aqueous conversion of [B(C4H4O6)(OH)2]⁻ (tetrahedral, singlet, ligand bound by 1 alcohol O and 1 carboxyl O, protonated at alcohol O and carboxyl O) to [B(C4H3O6)(OH)(H2O)]⁻ (tetrahedral, singlet, ligand bound by 1 alcohol O and 1 carboxyl O, protonated at alcohol O), balanced by liquid water; ligand, in any protonation state: L-tartrate by PBE0-D3(BJ)/SMD//B3LYP-D4 with no outer waters (remark: not checked against measurements) => standard Gibbs energy change at 25 °C 5.8 kJ/mol
ZrO2:Y,Ge (P21/c monoclinic), Y on 6.25% and Ge on 3.12% of cation sites, compensating vacancies on 1.56% of O sites, stress-free, one quasi-random Zr29Y2GeO63 cell by HSE06 on r2SCAN+rVV10 geometries (remark: not checked against measurements) => calculated band gap (counting any defect levels) 5.2 eV
hydrogenated amorphous silicon carbonitride (SiCN:H) with 39% H (modelled as Si36N22C28H54), reaction Si-C + HF → Si-F + H-C of one molecule with one Si-C bond, at one 1.91 Å bond picked as typical, with the attacked Si bonded to 1 N and 3 C, and the leaving C to 4 Si at angles of 99°, 102° and 108° to the bond by PBE0-D3(BJ) on r2SCAN+rVV10 geometries (remark: not checked against measurements; the glass is a bond-switching model) => energy of the molecule beside the bond before it reacts (relative to the free gas and the empty glass) -0.30 eV
tetragonal (P42/nmc) HfO2 with Y on 12.5% of the cation sites, Ce on 6.25% of the cation sites and compensating vacancies on 3.12% of the O sites, stress-free, one quasi-random Hf26Y4Ce2O62 cell by r2SCAN+rVV10 (remark: the tetragonal cell is distorted, and is tetragonal only on average) => effective coordination number of O 3.4, mean bond length of O 2.159 Å
the gas-phase dissociative ionization e⁻ + Si2H5(NiPr2) → SiH2(NiPr2) + SiH3⁺ + 2 e⁻, parent molecule: (diisopropylamino)disilane by r2SCAN-D4//ωB97X-D3(BJ) (remark: not checked against measurements) => thermochemical threshold energy at 0 K 11.22 eV
the reaction HCOO* → HCO* + O* on Rh(111) by harmonic transition-state theory on optB88-vdW//rev-vdW-DF2 (remark: the same calculation in rev-vdW-DF2 missed its lab check on barriers) => log10 of the forward rate constant in s⁻¹ (200 °C) 0.2, log10 of the forward rate constant in s⁻¹ (300 °C) 2.3, log10 of the forward rate constant in s⁻¹ (400 °C) 3.8, log10 of the backward rate constant in s⁻¹ (300 °C, per site at unit coverages) 5.2
diamond cubic Si in Fd-3m, Ge on Si's site next to S on Si's site, charge +2, atom: S with 3 Si at 2.39 to 2.40 Å and 1 Ge at 2.59 Å, part of the defect by r2SCAN ΔSCF (remark: such values missed their lab check, which had only other elements; one k-point can split like atoms by about 0.3 eV) => initial-state part of the S 2p shift (relative to S on Si's site at charge 0) 1.16 eV
4H-SiC in P63mc, Ga atom occupying a Si lattice site, 4H polytype, charge -1, on the Si site with 4 C at 1.89 to 1.90 Å, atom: C with 3 Si at 1.84 to 1.85 Å and 1 Ga at 2.00 Å, 2.0 Å from the defect by PBEsol ΔSCF on r2SCAN geometries (remark: such values missed their lab check) => core-level C 1s binding-energy shift (relative to the same site in the perfect crystal) -0.88 eV, core-level C 1s binding-energy shift (relative to the mean over C's sites in the perfect crystal) -0.85 eV
amorphous In-Ga-Zn oxide (In:Ga:Zn = 2:1:2), O atom (neighbours In at 2.08 Å (which has 5 O), In at 2.11 Å (5 O), In at 2.11 Å (6 O)), defect-free, quenched sample 2, 1 eV broadening, energy scale calibrated to ZnO's measured peak by LAK with a full core hole on r2SCAN geometries (remark: not checked against measurements; a learned potential made the glass) => peak cross-section of the O K-edge absorption (1st of 3 peaks) 1.00 Mb, peak cross-section of the O K-edge absorption (2nd of 3 peaks) 0.65 Mb, peak cross-section of the O K-edge absorption (3rd of 3 peaks) 0.71 Mb
free pair of neutral nickel and osmium atoms, lowest electronic state found, positive if the Os end is positive by scalar-relativistic r2SCAN => dipole moment (0.35 Å apart) -2.66 D, dipole moment (0.4 Å apart) 0.73 D, dipole moment (0.45 Å apart) 1.91 D, dipole moment (0.5 Å apart) 2.96 D, dipole moment (0.6 Å apart) 0.71 D, dipole moment (0.7 Å apart) 1.40 D
SiCl3F* → SiCl3* + F* step on the Si-terminated PtSi(011) slab (axes b < a < c) by optB88-vdW//rev-vdW-DF2 (remark: the same calculation in rev-vdW-DF2 missed its lab check) => activation barrier from the adsorbed reactant 0.99 eV, energy of the transition state relative to the gas-phase reactant 0.49 eV
first intermediate in the aqueous cleavage of the Si-O bond of Si(OH)-O at a corner of the prism Si6O9, on the edge between its two triangles, whose other corners bear H (a cluster model of SiO2) by acid hydrolysis with H3O⁺, 3 further explicit waters, etchant at 1 mol/L, associative path; at this point: adduct by ωB97M-V/SMD//B3LYP-D4 => Si-O Wiberg bond order (bond to the leaving group) 0.67, intrinsic atomic orbital charge on the central Si 1.89 e, intrinsic atomic orbital charge on the leaving O -1.01 e
reaction IrF2* + H* → IrF* + HF* on Ir(211) precovered with 3.7 N per nm², 1.09 nm² cell by r2SCAN+rVV10//rev-vdW-DF2 (remark: the same calculation in rev-vdW-DF2 missed its lab check on clean surfaces' barriers) => reverse activation barrier from the separately adsorbed products 0.50 eV, energy of the transition state less that on the clean surface, both relative to the gas 0.16 eV
wurtzite Al0.67Sc0.33N co-doped with Be on 8.33% of cation sites and O on 8.33% of anion sites, stress-free, one quasi-random Al28Sc16Be4N44O4 cell, uniform polarization reversal through the layered hexagonal structure by r2SCAN+rVV10 => volume per cation site (at the transition state) 21.57 Å³, c/a ratio (at the transition state) 1.292, calculated band gap (at the transition state) 2.0 eV
zinc-blende AlP in F-43m, Mo on Al's site by DD-RSH-CAM (remark: less sure for a partly filled d or f shell) => transition level above valence band (+1/0) 1.53 eV, transition level below conduction band (+1/0) 0.96 eV, transition level above valence band (0/-1) 2.17 eV, transition level below conduction band (0/-1) 0.32 eV
(32-54) twin in hexagonal close-packed ruthenium by r²SCAN => radius of the largest interstitial hole, to the nearest nucleus 2.25 Å
surface reaction Si2H6(ads) + Cl(ads) → SiH3SiH2(ads) + HCl(ads) on Mo(110) bearing 8.9 preadsorbed Cl per nm², 1.12 nm² cell by rev-vdW-DF2 (remark: not checked against measurements; an adsorbed state may be short-lived) => reaction energy (each species adsorbed separately) 0.61 eV
aqueous [Zr(C2H2O3)(OH)2(H2O)3] complex, pentagonal bipyramidal, singlet, ligand bound by 1 alcohol O and 1 carboxyl O; ligand, in any protonation state: glycolate by B3LYP-D4/C-PCM with 12 explicit outer waters => mean bond length from Zr to the ligand's alcohol O 2.088 Å, mean bond length from Zr to the ligand's carboxyl O 2.181 Å, mean bond length from Zr to hydroxide 2.063 Å, mean bond length from Zr to water 2.313 Å, number of hydrogen bonds donated to the outer waters 7, number of hydrogen bonds accepted from the outer waters 6
an isolated pair of neutral Kr and Rb atoms, lowest electronic state found by scalar-relativistic r2SCAN => highest occupied orbital energy (3.5 Å apart) -2.36 eV, highest occupied orbital energy (3.75 Å apart) -2.39 eV
gas-phase reaction TiF2Cl2 → TiF2Cl + Cl by a collision-limit estimate on CCSD(T)//PBE0-D3(BJ) (remark: not checked against measurements) => log10 of an upper bound on the high-pressure rate constant in s⁻¹ (200 °C) -24.6, log10 of an upper bound on the high-pressure rate constant in s⁻¹ (300 °C) -17.3, log10 of an upper bound on the high-pressure rate constant in s⁻¹ (400 °C) -12.2
tungstenite (WS2) in P63/mmc, Ru atom occupying a W lattice site, in the growth that favours it most, with chemical potentials relative to the elements of 0 eV for Ru and -0.53 eV for W by r2SCAN+rVV10 with HSE06 band edges (remark: not checked against measurements) => formation energy with Fermi level at valence band top (charge +2) 1.94 eV, formation energy with Fermi level at valence band top (charge +1) 1.90 eV, formation energy with Fermi level at valence band top (charge 0) 2.40 eV, formation energy with Fermi level in mid gap 2.40 eV
amorphous In-Ga-Zn oxide (In:Ga:Zn = 1:3:2), Ga atom (bonded to 4 O at 1.84 to 1.85 Å), defect-free, quenched sample 7 by r²SCAN (remark: such values missed their lab check; a learned potential made the glass) => quadrupole coupling C_Q of ⁷¹Ga 9.0 MHz, field-gradient asymmetry η 0.36
As_2O≡Ga• centre near the interface of Al2O3 on cation-terminated In0.5Ga0.5As(001), 0.5 Å into the In0.5Ga0.5As from interface 2, the lower cation-terminated (001) face of In0.5Ga0.5As against Al2O3, total charge 0, reaction: Ga-H + H′2 → Ga-H′ + HH′ by r²SCAN (remark: one path at one site in one model; the reactants have a lower arrangement; not checked against measurements) => energy of the initial state relative to the neutral passivated site alone and H2 in the gas 0.67 eV
free pair of neutral manganese and technetium atoms, lowest electronic state found, spin-unrestricted by scalar-relativistic r2SCAN => expectation value of S² (1.2 Å apart) 2.01, expectation value of S² (1.3 Å apart) 2.01, expectation value of S² (1.4 Å apart) 2.04, expectation value of S² (1.5 Å apart) 2.04, expectation value of S² (1.6 Å apart) 2.05, expectation value of S² (1.8 Å apart) 3.34